EuCaMn₄P₄ (No. 10), +1.6% isotropic strain within the (001) plane by DFT-PBE => maximum site-projected spin moment 6.416 μB, E_strained − E_unstrained 4.931 meV per atom, ⟨σ_∥⟩ (tension positive) 2.961 GPa
Mg₁₇CoAl₁₁ (No. 8) by DFT-PBE => maximum site-projected spin moment 0.000 μB